formula	system	method	remark	result
Si-doped Σ19 (116)[1-10] symmetric tilt grain boundary in bcc Mo	solute concentration at the boundary of 1 atom/0.61 nm²	r²SCAN	only its sign was checked against measurements	Rice-Wang strengthening energy per solute atom (positive = strengthening, negative = embrittling), solute in its most stable site on either fracture surface -0.12 eV; W$_{sep}$(segregated) − W$_{sep}$(clean), solute at the lowest-energy site on either fracture surface -0.03 J m-2
phosphorus at the coincidence-lattice interface of rhodium (111) with the tantalum-terminated (0001) face of WC-type TaN	one impurity atom per 1.00 nm², near-coincidence match of 16:13 surface cells, in-plane rotation 13.9°, misfit accommodated by straining TaN 1.5% and 1.5%	GGA-PBEsol	the same calculation in r2SCAN missed its lab check; an idealized interface, with no sites tried inside the TaN; the conductor would break within itself first	Rice-Wang change in cleavage work per impurity atom (negative when embrittling), impurity left on the Rh side of the cleaved interface -1.04 eV
S at the Σ5 (001) twist grain boundary in fcc Cu	one solute atom per 0.64 nm²	RPBE	only its sign in r2SCAN was checked against measurements	Rice-Wang strengthening energy per solute atom (positive = strengthening, negative = embrittling), solute in its most stable site on either fracture surface -1.93 eV
titanium at the coincidence-site-lattice interface between rhodium (111) and titanium-terminated TiN(111)	one impurity atom per 1.00 nm², near-coincidence match of 16:13 surface cells, in-plane rotation 13.9°, misfit accommodated by straining TiN -0.4% and -0.4%	RPBE	the same calculation in r2SCAN missed its lab check; an idealized interface, with no sites tried inside the TiN; the conductor would break within itself first	change in Griffith work of interfacial separation per solute atom (Rice-Wang, negative if embrittling), solute on the TiN fracture surface 2.96 eV
C at the [1-210](10-12) STGB in hcp Ru (tilt axis [1-210], boundary plane (10-12))	solute concentration at the boundary of 1 atom/0.69 nm²	GGA-PBEsol	only its sign in r2SCAN was checked against measurements	free-surface minus interface segregation energy per solute atom (Rice-Wang, negative = embrittling), with the solute at its as-cleaved surface site -0.29 eV
Cl substituting for Ni at the (011) twin boundary in MnP-type NiSi	one solute atom per 0.66 nm²	GGA-PBEsol	not checked against measurements; a lower, rearranged form isn't counted	Rice-Wang strengthening energy per solute atom (positive = strengthening, negative = embrittling), solute in its most stable site on either fracture surface -4.61 eV
O_i at the Σ5 (210)[001] STGB of CsCl-type RuAl	solute concentration at the boundary of 1 atom/1.19 nm²	RPBE	not checked against measurements	Rice-Wang strengthening energy per solute atom (positive = strengthening, negative = embrittling), solute in its most stable site on either fracture surface -1.88 eV
Cu substituting for Co at the coincidence interface of Si-terminated CoSi2(111) with Ti(0001)	1 solute per 0.86 nm², 7:12 surface unit cell match, twist angle 10.9°, Ti strain -2.2% and -2.2%	RPBE	the same calculation in r2SCAN missed its lab check; an idealized interface, with no sites tried inside the Ti; the partner has distorted; the fracture surfaces are metastable; the interface was relaxed in a higher electronic state; the conductor would break within itself first	change in Griffith work of interfacial separation per solute atom (Rice-Wang, negative if embrittling), solute on the CoSi$_{2}$ fracture surface -0.51 eV
fcc Rh Σ3(112)[1-10] symmetrical tilt grain boundary with F solute	solute concentration at the boundary of 1 atom/0.71 nm²	r²SCAN	only its sign was checked against measurements	Rice-Wang strengthening energy per solute atom (positive = strengthening, negative = embrittling), solute in its most stable site on either fracture surface -3.21 eV; W$_{sep}$(segregated) − W$_{sep}$(clean), solute at the lowest-energy site on either fracture surface -0.73 J m-2
Si at the Mo(110)/TiN(111) coincidence interface with Ti-terminated TiN	one impurity atom per 0.98 nm², near-coincidence match of 14:13 surface cells, in-plane rotation 0.8°, misfit accommodated by straining TiN 0.2% and -2.7%	RPBE	the same calculation in r2SCAN missed its lab check; an idealized interface, with no sites tried inside the TiN	change in Griffith work of interfacial separation per solute atom (Rice-Wang, negative if embrittling), solute on the TiN fracture surface 0.40 eV
As_Si substitutional defect at the coincidence-site interface of tetragonal-phase MoSi$_{2}$(110) and Ta-terminated WC-structured TaN(0001)	one impurity atom per 0.71 nm², near-coincidence match of 4:9 surface cells, in-plane rotation 0.1°, misfit accommodated by straining TaN 2.8% and 2.5%	RPBE	the same calculation in r2SCAN missed its lab check; an idealized interface, with no sites tried inside the TaN; the conductor would break within itself first	change in Griffith work of interfacial separation per solute atom (Rice-Wang, negative if embrittling), solute on the TaN fracture surface -2.39 eV
Co at the fcc Ir Σ5 (310)[001] symmetric tilt GB	solute concentration at the boundary of 1 atom/0.94 nm²	RPBE	only its sign in r2SCAN was checked against measurements	Rice-Wang strengthening energy per solute atom (positive = strengthening, negative = embrittling), solute in its most stable site on either fracture surface -0.40 eV
Mg at the Mo(110)/α-quartz SiO$_{2}$(0001) coincidence interface with O-terminated SiO$_{2}$	one impurity atom per 1.19 nm², near-coincidence match of 17:6 surface cells, in-plane rotation 4.7°, misfit accommodated by straining SiO$_{2}$ -0.9% and -4.3%	GGA-PBEsol	the same calculation in r2SCAN missed its lab check; an idealized interface, with no sites tried inside the SiO2; the partner has distorted; the conductor would break within itself first; the fracture surfaces are metastable; the bare oxygen-rich face may have a lower form	Rice-Wang change in cleavage work per impurity atom (negative when embrittling), impurity left on the Mo side of the cleaved interface -0.90 eV
H-segregated Ir(111)/TiN(001) coincidence interface	one impurity atom per 1.02 nm², near-coincidence match of 16:11 surface cells, in-plane rotation 4.3°, misfit accommodated by straining TiN 3.6% and 0.3%	r²SCAN	this method missed its lab check; an idealized interface, with no sites tried inside the TiN	Rice-Wang change in cleavage work per impurity atom (negative when embrittling), impurity left on the Ir side of the cleaved interface -0.73 eV; change in ideal work of separation per area, solute remaining on the Ir surface -0.11 J m-2
interstitial C at the Σ11 (113)[1-10] symmetric tilt grain boundary in L12 Al3Sc	solute concentration at the boundary of 1 atom/1.11 nm²	RPBE	not checked against measurements	Rice-Wang strengthening energy per solute atom (positive = strengthening, negative = embrittling), solute in its most stable site on either fracture surface -0.27 eV
Al on the W site at the (114)[1-10] symmetric tilt grain boundary in C11b WSi$_{2}$	solute concentration at the boundary of 1 atom/0.82 nm²	r²SCAN	not checked against measurements	Rice-Wang strengthening energy per solute atom (positive = strengthening, negative = embrittling), solute in its most stable site on either fracture surface -1.77 eV; W$_{sep}$(segregated) − W$_{sep}$(clean), solute at the lowest-energy site on either fracture surface -0.35 J m-2; E(solute at its most stable site on either fracture surface) − E(solute substituted in bulk WSi$_{2}$) -3.79 eV